Simulation summary

compound	symmetry	case	theory	dissociative adsorption barrier of gas-phase H₂ (MLIP, on MLIP-relaxed structures) [eV]	MLIP activation barrier E_a for dissociation of adsorbed H₂ at MLIP-optimized geometries [eV]
LaAlSi2	P-3m1	(01-12) surface	PET-MAD (on structures that it relaxed, not DFT)	0.25	0.46
ZrPdAu	I4mm	(1 1 0) facet	PET-MAD (on structures that it relaxed, not DFT)	0.07	0.45
YMg₂Si₂	P4/mmm	(1 1 1) facet	PET-MAD (on structures that it relaxed, not DFT)	0.37	0.52
In2Hf2Nb2N3	R-3m	(0001) surface	PET-MAD (on structures that it relaxed, not DFT)	0.81	0.89